Relaxed structures from a DFT study of the gas-phase addition MoO2Br2 + HF → MoO(OH)Br2F

They can include metastable forms and fragments. Learned potentials proposed many of the starting structures.

A free molecule (2 Br, 1 F, 1 H, 1 Mo and 2 O atoms, singlet), relaxed in ωB97X-D3(BJ):
7
pbc="F F F"
Mo 0.14 -0.165 -0.349
Br 1.986 1.3 0.279
Br -2.266 -0.024 -0.74
F 0.257 0.699 -1.98
O -0.224 -0.393 1.441
H -0.588 0.238 2.076
O 0.696 -1.654 -0.727
